Calculated properties

Crystal, Symmetry, Theory, "RI (λ = 589 nm, ⊥ ab plane)", Index of refraction along a at a wavelength of 589 nm, Refractive index for 589 nm light polarised parallel to the b-axis
potassium terbium dysprosium telluride K2TbDyTe4, P2/m, r²SCAN+rVV10 shifted to the HSE06 gap, 2.59, 2.91, 2.92